- Br<sub>6</sub>GaHfRb (space group P-31c, No. 163): r²SCAN+rVV10 shifted to the HSE06 gap n<sub>∞</sub> 1.94, ion-clamped dielectric constant 3.76, n at 589 nm 2.04, Δn(λ → ∞) 0.114, birefringence at a wavelength of 589 nm 0.170, Abbe coefficient 11
- C<sub>5</sub>H<sub>11</sub>NO<sub>2</sub>S (space group C2/c, No. 15): r²SCAN+rVV10 shifted to the HSE06 gap n<sub>∞</sub> 1.65, ion-clamped dielectric constant 2.71, n at 589 nm 1.66, Δn(λ → ∞) 0.048, birefringence at a wavelength of 589 nm 0.050, Abbe coefficient 52
- As<sub>2</sub>O<sub>6</sub>PuRb<sub>2</sub> (space group C2/m, No. 12): r²SCAN shifted to the HSE06 gap n<sub>∞</sub> 1.80, ion-clamped dielectric constant 3.26, n at 589 nm 1.87, Δn(λ → ∞) 0.165, birefringence at a wavelength of 589 nm 0.208, Abbe coefficient 15
- BaRb<sub>2</sub>Se<sub>4</sub>U (space group P2/m, No. 10): r²SCAN+rVV10 shifted to the HSE06 gap n<sub>∞</sub> 2.10, ion-clamped dielectric constant 4.41, n at 589 nm 2.20, Δn(λ → ∞) 0.140, birefringence at a wavelength of 589 nm 0.185, direct absorption edge (α = 1 μm⁻¹) 2.64 eV
- GaKLa<sub>2</sub>O<sub>5</sub> (space group I4/mcm, No. 140): r²SCAN shifted to the HSE06 gap n<sub>∞</sub> 1.92, ion-clamped dielectric constant 3.70, n at 589 nm 1.96, Δn(λ → ∞) 0.044, birefringence at a wavelength of 589 nm 0.049, Abbe coefficient 41
- Cd<sub>2</sub>MgO<sub>3</sub> (space group Cc, No. 9): r²SCAN shifted to the HSE06 gap n<sub>∞</sub> 1.99, ion-clamped dielectric constant 3.97, n at 589 nm 2.31, Δn(λ → ∞) 0.009, birefringence at a wavelength of 589 nm 0.030, direct absorption edge (α = 1 μm⁻¹) 2.05 eV
- BaMgTaN3 (space group Cmcm): r²SCAN shifted to the HSE06 gap n<sub>∞</sub> 2.50, ion-clamped dielectric constant 6.27, n at 589 nm 2.66, Δn(λ → ∞) 0.109, birefringence at a wavelength of 589 nm 0.136, Abbe coefficient 11
- InTe<sub>2</sub>Y (space group C2/m, No. 12): r²SCAN+rVV10 shifted to the HSE06 gap n<sub>∞</sub> 3.20, ion-clamped dielectric constant 10.2, n at 589 nm 4.04, Δn(λ → ∞) 0.382, birefringence at a wavelength of 589 nm 0.933, direct absorption edge (α = 1 μm⁻¹) 1.74 eV